[HSE06] BaS2 (I4/mcm): calculated minimum direct band gap = 2.71 eV
[HSE06] ClGeN (Pca2_1): calculated minimum direct band gap = 4.58 eV
[r2SCAN] Cl2O2U (Pnma): calculated minimum direct band gap = 2.13 eV
[r2SCAN] La3NpO8 (Pm-3m): calculated minimum direct band gap = 1.39 eV